Computed values

When YbWF6 (space group Fm-3m) is calculated with DFT-PBEsol, the volume is 18.6 Å³ per atom. When GaAlB3N5 (space group R3m) ((0001)-plane biaxial strain: +1.5%) is calculated with MS0, the calculated band gap is 3.28 eV. We ran DFT (r2SCAN) on GeSb2Se2Te2 (space group R-3m) (+2% biaxial strain in the (10-10) plane) and found that its volume is 28.0 Å³ per atom. When NiAuBi3 (space group P2_1/m) (+2.25% shear, axes [010] and [001]) is calculated with MACE-MPA-0 (machine-learned potential), the lowest optical phonon at the zone centre (negative if imaginary) is 29.63 cm⁻¹. When RuGe2 (space group C2/m) is calculated with hybrid DFT (HSE06), the energy of formation is -0.37 eV per atom. We ran MACE-MPA-0 (machine-learned potential) on Mg4Pd3AuAl2 (space group C2) and found that its bulk modulus is 80 GPa. When Mo2Al (space group Fmmm) is calculated with DFT-PBEsol, the bulk modulus is 210 GPa. When MnAgZnIn (space group P4mm) (-2.25% uniaxial strain along [110], other dimensions held) is calculated with DFT (r2SCAN), the calculated band gap is 0.00 eV.